Crystal, Symmetry, Case, Functional, Remark, Result
(10-10) WTiGe surface, "P-62m, hexagonal", thickness t = 18.2 Å, PBE, -, density of states within about 0.2 eV of the Fermi level 0.784 states/eV per atom
TiSnS2Se2, C2/m, -, r2SCAN, -, density of states within about 0.2 eV of the Fermi level 0.218 states/eV per atom
(0001) C40 niobium disilicide surface, -, thickness t = 11.0 Å, r2SCAN, -, density of states within about 0.2 eV of the Fermi level 0.729 states/eV per atom
(100) Ni3Co2Fe surface, "C2/m, monoclinic", thickness t = 4.0 Å, PBEsol, -, density of states within about 0.2 eV of the Fermi level 1.075 states/eV per atom; spin polarisation near the Fermi level -75.30 %; largest spin moment on one atom 2.826 μB
D023-Ga3Zr, -, -, WC, -, density of states within about 0.2 eV of the Fermi level 0.256 states/eV per atom
Pt2GeSi, Pmma, -, LDA, -, density of states within about 0.2 eV of the Fermi level 0.168 states/eV per atom
(110) Mo2W surface, "I4/mmm, tetragonal", thickness t = 4.4 Å, r2SCAN, -, density of states within about 0.2 eV of the Fermi level 0.875 states/eV per atom
(100) β-tin surface, "I41/amd, tetragonal", thickness t = 11.9 Å, PBE, doubtful, density of states within about 0.2 eV of the Fermi level 0.550 states/eV per atom